compound, case, theory, remark, "log10 of the net rate per site in s⁻¹, ignoring competing reactions (150 °C)", "log10 of the net rate per site in s⁻¹, ignoring competing reactions (250 °C)", "log10 of the net rate per site in s⁻¹, ignoring competing reactions (350 °C)"
amorphous SiO2 surface with an OH density of 4.1 nm⁻², "reaction O-H* + HfCp(NMe2)3 → O-Hf(C5H5)(NMe2)2* + HNMe2 (HfCp(NMe2)3 = (cyclopentadienyl)tris(dimethylamido)hafnium) at a full inhibitor layer of butyl(dimethylamino)dimethylsilane (bound by SiMe2(nBu)(NMe2) + H* → SiC6H15* + C2H7N; 2.1 per nm²), less one molecule per cell,, 1.45 nm² supercell, gas pressure 10 Pa", transition-state theory on optB88-vdW//r²SCAN+rVV10, not checked against measurements; an unconfirmed saddle; one patch of a glass that a learned potential made; the slab has a lower form; with estimated vibrations, 4.1, 4.1, 4.0